First-principles data

Crystal & Symmetry & Functional & Mean atomic volume [Å^3/atom] \\
\hline
RuPtAl2 & Fmm2 & PET-MAD-S 1.6 (machine-learned potential) & 13.7 \\